formula, system, theory, remark, bond length F-Cl [Å], hydrogen-bond length from H to its acceptor (accepted from O) [Å], height above the adsorbate-free surface's top heavy atom [Å]
hydroxylated (-111) surface of monoclinic ZrO2 with 4.5 bridging OH groups per nm², "F atom (bonded to Cl; accepting an H bond from O) of intact adsorbed ClF3, adsorbed at a surface density of 0.75 × 10¹⁴ per cm²", r2SCAN+rVV10, "at best metastable, as a reacted form is lower", 1.75, 1.78, 1.2